bare platinum(111), reaction HfCp2Cl2 → Hf(C5H5)Cl2* + C5H5* (HfCp2Cl2 = dichlorobis(cyclopentadienyl)hafnium), 1.07 nm² cell
functional: rev-vdW-DF2//r2SCAN+rVV10
remark: r2SCAN+rVV10 missed its lab check on barriers; its electronic state is in doubt; the saddle covers only part of the step; the saddle may be that of another motion
saddle-point energy relative to the isolated reactants: -0.87 eV